compound & system & functional & remark & result \\
\hline
As dangling bond (backed by two Ga and one In) with O in place of the As near the interface of Al2O3 on In0.5Ga0.5As(110) & interface 2: lower (110) face of In$_{0.5}$Ga$_{0.5}$As abutting Al$_2$O$_3$, 1.0 Å into In$_{0.5}$Ga$_{0.5}$As & DFT-r2SCAN & one site in one model; one charge is only metastable; the defect moves or rebonds away from this site; a nearby site is lower; a lower state of another sort isn't counted; includes a wider rearrangement of the stack; the same calculation in HSE06 missed its lab check & Fermi level position above the In$_{0.5}$Ga$_{0.5}$As VBM where the stable charge state changes between 0 and -1 0.92 eV; Fermi level position above the In$_{0.5}$Ga$_{0.5}$As VBM where the stable charge state changes between 0 and -2 0.58 eV \\
near-interface V_In in a pseudomorphic In$_{0.5}$Ga$_{0.5}$As/InP(001) heterostructure & 3.7 Å inside the InP layer from interface no. 1, 4-fold P coordination & HISS & one site in one model; a metastable level in HSE06; the defect moves or rebonds away from this site; not converged with the cell's size; the same calculation in HSE06 missed its lab check & Fermi level position above the In$_{0.5}$Ga$_{0.5}$As VBM where the stable charge state changes between -1 and -2 0.31 eV \\